According to r2SCAN meta-GGA, monoclinic BCDy₂ (space group C2/m, monoclinic) has a formation energy of -0.55 eV per atom.
At the r²SCAN with spin-orbit coupling level, tetragonal GeIn₂Te (space group I4̄2d, tetragonal) shows a band gap by r2SCAN with spin-orbit coupling of 0.00 eV.
According to r²SCAN's bands fitted to HSE06's (with spin-orbit coupling), Mg3Sb2 (space group P-3m1) (temperature: 900, bands: hse06, carriers: holes, doping: 19) has a band gap of the bands used, in HSE06 with spin-orbit coupling of 0.48 eV.
At the r²SCANh level, orthorhombic LiInSe₂ (LISe) (space group Pna2₁, orthorhombic) shows a volume of 26.3 Å³ per atom.